Simulation summary

## tetragonal rutile VO2, Mo at the vanadium position, 1/8 substitution
HSE06 hybrid DFT results
net spin magnetisation per cell: 9 Bohr magnetons
largest on-site spin moment: 1.610 Bohr magnetons

## magnesium molybdenum sulfide MgMo3S4 (space group P-1, no. 2), Sc at the Mg position, 1/4 substitution
r²SCAN+D3(BJ) results
net spin magnetisation per cell: 1 Bohr magnetons
largest on-site spin moment: 0.288 Bohr magnetons

## Cu2SiS3 (space group Cmc21, no. 36), Pd at the Cu position, 1/12 substitution
r2SCAN meta-GGA results
net spin magnetisation per cell: 1 Bohr magnetons
largest on-site spin moment: 0.403 Bohr magnetons

## SiO2 (space group C2, no. 5), Sb at the Si position (site 4 of 4), Sb doping level: 25%
LMBJ results
net spin magnetisation per cell: 1 Bohr magnetons
largest on-site spin moment: 0.290 Bohr magnetons

## yttrium zinc manganese oxide Y2ZnMnO6 (space group C2/m, no. 12), neutral Zn vacancy, 40-atom simulation cell
r2SCAN meta-GGA results
net spin magnetisation per cell: 10 Bohr magnetons
largest on-site spin moment: 2.485 Bohr magnetons

## H4CdCN2OCl2 (space group P-1, no. 2), P at the O position, 1/4 substitution
r²SCAN+D3(BJ) results
net spin magnetisation per cell: 1 Bohr magnetons
largest on-site spin moment: 0.371 Bohr magnetons

## Ca3C3Cl2 (space group Cmcm), B substituting for C (4-fold site), 8.33% B
DFT-LDA results
remark: doubtful
net spin magnetisation per cell: 0.000 Bohr magnetons
largest on-site spin moment: 0.000 Bohr magnetons

## BGe5N8 (space group P1, no. 1), small pair separation
r²SCAN+D3(BJ)-ATM results
remark: doubtful
net spin magnetisation per cell: 0.500 Bohr magnetons
largest on-site spin moment: 0.586 Bohr magnetons

## η-carbide-type Ti4Cu2O, Ag at the Cu position, 1/8 substitution
HISS results
remark: doubtful: the cells may be in different spin or electronic states, so their differences needn't come from the stated change
net spin magnetisation per cell: 12.3 Bohr magnetons
largest on-site spin moment: 0.773 Bohr magnetons

## beryllium cadmium sulfide BeCd3S4 (space group P-43m, no. 215), Sb at the S position, 1/16 substitution
GGA-PBEsol results
net spin magnetisation per cell: 0.989 Bohr magnetons
largest on-site spin moment: 0.178 Bohr magnetons

## Fr2PdSe2 (space group Immm), Cl substituting for Se, 1 in 14
r2SCAN meta-GGA results
net spin magnetisation per cell: 1 Bohr magnetons
largest on-site spin moment: 0.434 Bohr magnetons

## spinel Ni2GeO4, Li at the Ni position, 1/8 substitution
r2SCAN meta-GGA results
net spin magnetisation per cell: 13 Bohr magnetons
largest on-site spin moment: 1.646 Bohr magnetons

## scrutinyite (PbO2), Fe at the Pb position, Fe doping level: 6.25%
GGA-PBEsol results
remark: doubtful: the moment doesn't fit the electron count, so bands are partly filled on this k-mesh
net spin magnetisation per cell: 2.972 Bohr magnetons
largest on-site spin moment: 2.029 Bohr magnetons

## vanadium sulfide V5S8 (space group C2/m, no. 12), Hf at the vanadium position (site 1 of 3), 1/10 substitution
r2SCAN meta-GGA results
net spin magnetisation per cell: 17 Bohr magnetons
largest on-site spin moment: 1.976 Bohr magnetons

## CaSiF6 (space group Fm-3m), neutral Ca vacancy, 32-atom cell
r²SCAN+D3(BJ) results
net spin magnetisation per cell: 2 Bohr magnetons
largest on-site spin moment: 0.202 Bohr magnetons

## delafossite YCuO2 (space group R-3m, no. 166), Rh at the Cu position, 1/7 substitution
r2SCAN meta-GGA results
net spin magnetisation per cell: 2 Bohr magnetons
largest on-site spin moment: 1.381 Bohr magnetons

## yttrium vanadium oxide YVO4 (space group I41/amd, no. 141), Cr at the vanadium position, 1/8 substitution
r²SCAN+rVV10 results
net spin magnetisation per cell: 1 Bohr magnetons
largest on-site spin moment: 0.832 Bohr magnetons

## RbTlI2 (space group R-3m), Pb substituting for Tl, 1 in 7
PBEsol+SOC results
remark: doubtful
net spin magnetisation per cell: 0.106 Bohr magnetons
largest on-site spin moment: 0.009 Bohr magnetons

## strontium ruthenium osmium oxide SrRuOsO6 (space group P312, no. 149), N at the O position, N doping level: 2.78%
r2SCAN meta-GGA results
remark: doubtful
net spin magnetisation per cell: 1 Bohr magnetons
largest on-site spin moment: 1.458 Bohr magnetons

## sodium silver indium telluride NaAgIn2Te4 (space group I-4, no. 82), neutral Ag on the In site (site 2 of 2), 32-atom simulation cell
TM results
remark: doubtful: the moment doesn't fit the electron count, so bands are partly filled on this k-mesh
net spin magnetisation per cell: 0.887 Bohr magnetons
largest on-site spin moment: 0.071 Bohr magnetons

## nickel titanium oxide NiTiO3 (space group R3c, no. 161), Sb at the Ni position, 1/8 substitution
mTASK results
remark: not the ground state
net spin magnetisation per cell: 13 Bohr magnetons
largest on-site spin moment: 1.691 Bohr magnetons

## InCu3Ga4O8 (space group Pmm2), neutral Ga vacancy (site 1 of 2), 32-atom cell
r²SCAN+rVV10 results
remark: doubtful: the moment doesn't fit the electron count, so bands are partly filled on this k-mesh
net spin magnetisation per cell: 0.812 Bohr magnetons
largest on-site spin moment: 0.143 Bohr magnetons

## Hf2ZrS3Se3 (space group P31m, no. 157), neutral interstitial Cu atom, 27-atom simulation cell
MGGAC results
remark: doubtful
net spin magnetisation per cell: 0.434 Bohr magnetons
largest on-site spin moment: 0.046 Bohr magnetons

## HfPt3Se8, Fe substituting for Pt (site 2 of 2) in a sheet, 1 in 9
r2SCAN meta-GGA results
net spin magnetisation per cell: 1.993 Bohr magnetons
largest on-site spin moment: 2.094 Bohr magnetons